{"compound": "ordered SnS0.2Te0.8", "space_group": "Imm2", "system": "+3% biaxial strain in the (100) plane", "method": "revTPSS", "remark": "doubtful: the gap is so narrow that the bands may be crossed or inverted", "theoretical lowest direct bandgap [eV]": 0.352}